* Sc4FeRu3In4 [Imm2]: r²SCAN (remark: doubtful: a missing or small moment may come from starting with too little spin, or none) E_mix (ref. ScRuIn and ScFeIn, both I4mm) 41.31 meV atom⁻¹